Calculated properties

1. tetragonal MoSi₂ (I4/mmm, #139), Mo_Si-V_Si pair: RPBE (remark: the same calculation in r2SCAN missed its lab check on diffusion in compounds; a lower path may exist; uses lower magnetic states in which it wasn't relaxed) activation energy for migration along [001] 2.92 eV
2. diffusion of the interstitial O along the coincidence interface of tetragonal WSi2(110) with Ta-terminated WC-type TaN(0001), matched at 4:9 surface cells, rotated by 0.2°, TaN strained by 3.1% and 2.3%: RPBE (remark: the same calculation in r2SCAN missed its lab check; an idealized interface) barrier height for diffusive migration along [1̄11] 2.29 eV, migration energy barrier for the in-plane direction perpendicular to [1̄11] 2.29 eV, minimum migration barrier over directions, relative to the bulk value 1.41 eV, migration barrier in the easiest direction minus the bulk's, plus the segregation energy -2.52 eV
3. cubic NbC (Fm3̄m, #225), indium diffusing by the vacancy mechanism, on C's site, paired with a vacancy of C: RPBE on r2SCAN geometries (remark: not checked against measurements; the ideal crystal is unstable in this method; activation energies built on it missed their lab check) migration barrier in all three dimensions 2.58 eV, E_saddle,max (solute hops) − E_min (solute–vacancy pair) 2.27 eV
4. diffusion of the pair of substitutional Al and a vacancy on Si sites along the (103)[010] symmetric tilt grain boundary in C11b WSi2: r2SCAN meta-GGA (remark: not checked against measurements) barrier height for diffusive migration along [010] 1.72 eV, barrier height for diffusive migration along [3̄01] 2.57 eV, minimum migration barrier over directions, relative to the bulk value 1.06 eV, migration barrier in the easiest direction minus the bulk's, plus the segregation energy -0.45 eV
5. MoP (P-6m2), Sn migration by the vacancy mechanism, on P's site, paired with a vacancy of P: optB86b-vdW on r2SCAN geometries (remark: not checked against measurements; activation energies built on it missed their lab check) in-plane migration barrier, (001) plane 2.13 eV, upper bound on the barrier to 3D long-range migration, E_m 3.97 eV, E_saddle,max (solute hops) − E_min (solute–vacancy pair) 2.13 eV
6. hexagonal TaSi₂ (P6₂22, #180), chromium diffusing by the vacancy mechanism, on Ta's site, paired with a vacancy of Ta: r2SCAN meta-GGA (remark: not checked against measurements; an upper bound; a lower path may be missing; activation energies built on it missed their lab check) energy barrier for migration parallel to [010] 5.62 eV, upper bound on the barrier to 3D long-range migration, E_m 5.79 eV, E_saddle,max (solute hops) − E_min (solute–vacancy pair) 5.57 eV
7. hexagonal MoC (P6̄m2, #187), iron diffusing by the vacancy mechanism, on Mo's site, paired with a vacancy of Mo: PBEsol on r2SCAN geometries (remark: not checked against measurements; activation energies built on it missed their lab check) in-plane migration barrier, (001) plane 3.22 eV, upper bound on the barrier to 3D long-range migration, E_m 3.57 eV, E_saddle,max (solute hops) − E_min (solute–vacancy pair) 2.73 eV
8. orthorhombic IrSi (Pnma, #62), silver diffusing by the vacancy mechanism, on Si's site, paired with a vacancy of Si, axes b < a < c: optB86b-vdW on r2SCAN geometries (remark: not checked against measurements; activation energies built on it missed their lab check) energy barrier for migration parallel to [010] 1.07 eV, upper bound on the barrier to 3D long-range migration, E_m 1.98 eV, E_saddle,max (solute hops) − E_min (solute–vacancy pair) 0.26 eV
9. diffusion of the O vacancy along the (111) twin boundary in monoclinic HfO2, charge +2: HSE06 hybrid DFT (remark: the same calculation in r2SCAN missed its lab check; no finite-size charge correction; the two grains differ in potential) barrier height for diffusive migration along [11̄0] 1.87 eV, migration energy barrier for the in-plane direction perpendicular to [11̄0] 1.87 eV, minimum migration barrier over directions, relative to the bulk value 1.03 eV
10. diffusion of the pair of substitutional Si and a vacancy on Rh sites in bulk CsCl-type RhAl: r2SCAN meta-GGA (remark: not checked against measurements) migration activation energy 3.54 eV
11. hexagonal TaN (P6̄2m, #189), manganese diffusing by the vacancy mechanism, on Ta's site, paired with a vacancy of Ta: optB86b-vdW on r2SCAN geometries (remark: not checked against measurements; activation energies built on it missed their lab check) in-plane migration barrier, (001) plane 4.15 eV, upper bound on the barrier to 3D long-range migration, E_m 4.56 eV, E_saddle,max (solute hops) − E_min (solute–vacancy pair) 1.34 eV
12. cubic TiN (Fm3̄m, #225), rhodium diffusing by the vacancy mechanism, on N's site, paired with a vacancy of N: r2SCAN meta-GGA (remark: not checked against measurements; activation energies built on it missed their lab check) migration barrier in all three dimensions 3.42 eV, E_saddle,max (solute hops) − E_min (solute–vacancy pair) 1.08 eV
13. hexagonal NbN (P6̄m2, #187), migration of the zinc interstitial: PBEsol on r2SCAN geometries (remark: not checked against measurements) in-plane migration barrier, (001) plane 3.24 eV, upper bound on the barrier to 3D long-range migration, E_m 4.13 eV, transition-state solution energy of Zn, highest saddle, vs. elemental bulk Zn 11.52 eV
14. cubic Y₂O₃, migration of the silicon interstitial, path: the lowest for long-range travel, charge 0: DFT (PBEsol) (remark: not checked against measurements) migration barrier E_m 1.24 eV
15. diffusion of the pair of substitutional Cl and a vacancy on Ru sites along the coincidence interface of RuAl(110) with Ti-terminated TiN(111), matched at 13:21 surface cells, rotated by 11.3°, TiN strained by 1.7% and -1.2%: RPBE (remark: the same calculation in r2SCAN missed its lab check; an idealized interface; a path might leave an antisite behind) barrier height for diffusive migration along [001] 3.77 eV, barrier height for diffusive migration along [11̄0] 3.77 eV, minimum migration barrier over directions, relative to the bulk value 1.62 eV, migration barrier in the easiest direction minus the bulk's, plus the segregation energy -0.41 eV
16. cubic RuSi (Pm3̄m, #221), migration of the iridium interstitial: RPBE on r2SCAN geometries (remark: not checked against measurements) migration barrier in all three dimensions 0.57 eV, transition-state solution energy of Ir, highest saddle, vs. elemental bulk Ir 7.46 eV, relative energy of the true interstitial configuration, referenced to the most stable configuration with the atom on a host site 0.00 eV, migration barrier for purely interstitial diffusion, without occupying a host lattice site 0.60 eV
17. cubic Ni₃Si (Pm3̄m, #221), migration of the chromium interstitial: optB86b-vdW on r2SCAN geometries (remark: not checked against measurements) in-plane migration barrier, (001) plane 0.60 eV, migration barrier in all three dimensions 1.34 eV, transition-state solution energy of Cr, highest saddle, vs. elemental bulk Cr 4.71 eV, relative energy of the true interstitial configuration, referenced to the most stable configuration with the atom on a host site 0.49 eV, migration barrier for purely interstitial diffusion, without occupying a host lattice site 0.75 eV
18. tetragonal Ru₂Al₃ (I4/mmm, #139), silicon diffusing by the vacancy mechanism, starting from Si on Ru's site and a vacancy of Ru, whose lowest pair has Si moved to Al's site: RPBE on r2SCAN geometries (remark: not checked against measurements; an upper bound; activation energies built on it missed their lab check) in-plane migration barrier, (001) plane 2.97 eV, E_saddle,max (solute hops) − E_min (solute–vacancy pair) 2.66 eV
19. diffusion of the interstitial C along the coincidence interface of IrAl(110) with O-terminated α-quartz SiO2(0001), matched at 10:6 surface cells, rotated by 0°, SiO2 strained by 1.4% and -0.6%: RPBE (remark: the same calculation in r2SCAN missed its lab check; an idealized interface) barrier height for diffusive migration along [001] 2.55 eV, barrier height for diffusive migration along [11̄0] 2.17 eV, minimum migration barrier over directions, relative to the bulk value 2.02 eV, migration barrier in the easiest direction minus the bulk's, plus the segregation energy -2.32 eV
20. W (Pm-3n), Sn migration by the vacancy mechanism, on W's site, paired with a vacancy of W: RPBE on r2SCAN geometries (remark: not checked against measurements) migration barrier in all three dimensions 3.29 eV, E_saddle,max (solute hops) − E_min (solute–vacancy pair) 1.35 eV, vacancy–solute binding energy, positive for attraction 0.91 eV
21. orthorhombic ZrSi₂ (Cmcm, #63), cobalt diffusing by the vacancy mechanism, on Si's site, paired with a vacancy of Si, axes c < a < b: RPBE on r2SCAN geometries (remark: not checked against measurements; activation energies built on it missed their lab check) energy barrier for migration parallel to [001] 1.96 eV, upper bound on the migration barrier within the (010) plane 2.15 eV, upper bound on the barrier to 3D long-range migration, E_m 2.26 eV, E_saddle,max (solute hops) − E_min (solute–vacancy pair) 1.96 eV
22. cubic HfC (Fm3̄m, #225), migration of the aluminum interstitial: HSE06 on r2SCAN geometries (remark: not checked against measurements; a hybrid on so coarse a k-mesh is unreliable in a metal) migration barrier in all three dimensions 2.40 eV
23. cubic HfN (Fm3̄m, #225), migration of the germanium interstitial: optB86b-vdW on r2SCAN geometries (remark: not checked against measurements) migration barrier in all three dimensions 3.25 eV, transition-state solution energy of Ge, highest saddle, vs. elemental bulk Ge 11.81 eV
24. interstitial-mechanism diffusion of B along the Σ5 (210)/[001] symmetric tilt grain boundary of NiAl (CsCl type): DFT (PBEsol) (remark: not checked against measurements) barrier height for diffusive migration along [001] 1.53 eV, barrier height for diffusive migration along [12̄0] 2.24 eV, minimum migration barrier over directions, relative to the bulk value 1.37 eV, migration barrier in the easiest direction minus the bulk's, plus the segregation energy -1.76 eV